Simulation summary

Mg3ZnSn2O8 (space group #164) was studied in rigid-ion Morse (force field) (remark: doubtful: the cell is unstable against strain in DFT), where its elastic tensor component C11 equals 79.73 GPa, its elastic tensor component C12 equals 143.2 GPa, its elastic tensor component C13 equals 57.91 GPa, its elastic tensor component C33 equals 264.9 GPa and its elastic tensor component C44 equals -49.06 GPa.
Within SevenNet-0 (machine-learned potential), Ca2AlTaO6 (space group #148) is found to have an elastic tensor component C11 of 297.7 GPa, an elastic tensor component C12 of 149.6 GPa, an elastic tensor component C13 of 95.22 GPa, an elastic tensor component C33 of 275.3 GPa and an elastic tensor component C44 of -38.02 GPa.